{"compound": "BeCdGe2As4", "space_group": "I-42m, No. 121", "method": "r2SCAN+rVV10", "ρ [g cm⁻³]": 5.33, "energy relative to competing phases [meV/atom]": 48, "E_coh [eV atom⁻¹]": 3.34}
{"compound": "Mn3Fe2Si3", "space_group": "Pn-3m, No. 224", "method": "DFT-r2SCAN", "ρ [g cm⁻³]": 7.05, "energy relative to competing phases [meV/atom]": 163, "E_coh [eV atom⁻¹]": 4.33, "N(EF) [per eV per atom]": 0.86}
{"compound": "MgZn2BeO4", "space_group": "I-42m, No. 121", "method": "DFT-r2SCAN", "ρ [g cm⁻³]": 4.58, "energy relative to competing phases [meV/atom]": 76, "E_coh [eV atom⁻¹]": 4.71}
{"compound": "Mo2MnB2", "space_group": "P4/mbm, No. 127", "method": "DFT-r2SCAN", "ρ [g cm⁻³]": 8.36, "energy relative to competing phases [meV/atom]": -64, "E_coh [eV atom⁻¹]": 5.87, "N(EF) [per eV per atom]": 0.33}